Calculated properties

ordered Hf0.5Zr0.5O2 (#7), cobalt-on-hafnium substitution (CoHf), total magnetic moment 4 μB for q = +1 and 5 μB for q = 0, metastable configuration at q = +1
functional: HISS + one-dimensional multiphonon theory with HSE06 coupling
remark: the same atoms are lower as another defect; may be a broken-symmetry spin state; the carrier changes its orbital on the way; the host also self-traps holes; from an extrapolated curve; near or past the s-wave limit, so it only shows fast capture; such values missed their lab check badly, and real capture can be far faster
direct multiphonon capture cross-section at 300 K (hole capture at charge 0): 1.6e-14 cm²

In-Ga-Zn oxide (amorphous, 2:3:1 metal atomic ratio), O atom (neighbours Ga at 1.82 Å (which has 3 O), Zn at 1.97 Å (4 O), In at 2.26 Å (6 O); 1.74 Å from the defect) at an O vacancy (charge 0; the missing O was bonded to 1 In, 1 Ga and 1 Zn; nearest metals Ga at 1.4 Å, Zn at 2.0 Å, In at 2.0 Å, In at 3.3 Å and Zn at 3.4 Å)
functional: r²SCAN
remark: such values missed their lab check; a learned potential made the glass
quadrupole coupling C_Q of ¹⁷O: 4.40 MHz
field-gradient asymmetry η: 0.46